GaAlN2 (P3m1, #156), neutral vacant Ga site (site 2 of 2), 32-atom simulation cell, with respect to the elemental phases / SevenNet-l3i5+D3(BJ) (machine-learned potential) / defect formation energy: 7.56 eV
Mg2CdSnO4 (Pm, #6), neutral vacant O site (next to 2 Cd, 1 Mg and 1 Sn), 32-atom simulation cell, with respect to the elemental phases / r2SCAN+D3(BJ) (remark: doubtful: it includes the strain energy of another functional's geometry) / defect formation energy: 4.17 eV
SnSi3Ge4 (I-42m, #121), neutral interstitial Sn, 32-atom simulation cell, with respect to the elemental phases / PET-OMat-S (machine-learned potential) / defect formation energy: 3.37 eV
In3GaAs2Sb2 (R3m, #160), neutral As on the In site (next to 3 As and 1 Sb), 32-atom simulation cell, with respect to the elemental phases / PBE / defect formation energy: 1.41 eV
Al2PAs (R3m, #160), neutral Li in an interstitial position, 28-atom simulation cell, with respect to the elemental phases / PBE+D3 (remark: doubtful: it includes the strain energy of another functional's geometry) / defect formation energy: 0.32 eV
HfZr2TiO8 (Cmm2, #35), neutral vacant O site (site 4 of 4), 24-atom simulation cell, with respect to the elemental phases / SevenNet-0 (machine-learned potential) / defect formation energy: 5.40 eV
Cd2Hg2SeTe3 (R3m, #160), neutral Te on the Hg site (next to 3 Se and 1 Te), 32-atom simulation cell, with respect to the elemental phases / MACE-MPA-0 (machine-learned potential) / defect formation energy: 1.10 eV
tetragonal KNbO3, neutral vacant K site, 30-atom simulation cell, with respect to the elemental phases / r2SCAN / defect formation energy: 5.03 eV
Ti4InAlN2 (P-6m2, #187), neutral In on the Ti site (site 1 of 2), 32-atom simulation cell, with respect to the elemental phases / SevenNet-0 (machine-learned potential) / defect formation energy: 3.27 eV
Si6C5Ge (Pmm2, #25), neutral Ge on the C site (site 1 of 3), 48-atom simulation cell, with respect to the elemental phases / r2SCAN / defect formation energy: 3.88 eV
CdSn5O6 (Pmm2, #25), neutral vacant O site (site 4 of 4), 24-atom simulation cell, with respect to the elemental phases / LDA (remark: doubtful: this method may have relaxed the cell to another structure than the given one) / defect formation energy: 2.97 eV
Ge2Sb2Te5 (Cm, #8), neutral vacant Sb site (site 1 of 2), 36-atom simulation cell, with respect to the elemental phases / PET-OMat-S (machine-learned potential) / defect formation energy: 0.94 eV